Formula & System & Method & Shortest bond from adsorbate F to surface Hf [angstrom] & Largest adsorption-induced change in C-F bond length [angstrom] & Largest adsorption-induced change in C-H bond length [angstrom] \\
\hline
CH$_2$F$_2$ adsorbed on hydroxylated monoclinic HfO$_2$($\bar{1}$11) with 2.3 × 10¹⁴ terminal and 2.3 × 10¹⁴ bridging OH per cm² & coverage 0.76 per nm², intact & r²SCAN+rVV10 & 2.37 & 0.046 & -0.005 \\